Computed values

Q: What does HSE06 hybrid DFT give for ordered Mo0.5W0.5Se3 (P4/n, no. 85)?
A: The computed minimum vertical band gap is 1.322 eV.

Task: estimate the DFT (PBEsol) result for WMoSi2C4 (P3m1, no. 156).
Answer: wavenumber of the lowest-lying optical phonon at the Brillouin zone centre (negative if imaginary) 73.70 cm^-1

Q: What does r2SCAN meta-GGA give for K3AgTe (P63/m, no. 176)?
A: The volume is 40 A^3/atom.

Task: estimate the SG4 result for LuScZnIn (I4/mmm) (+3% biaxial strain in the (110) plane, other dimensions held).
Answer: electronic DOS in a window of about ±0.2 eV centered on the Fermi energy 0.740 states/eV per atom, strain-induced change in total energy 16.83 meV per atom and mean in-plane stress σ∥ (positive = tensile) 4.168 GPa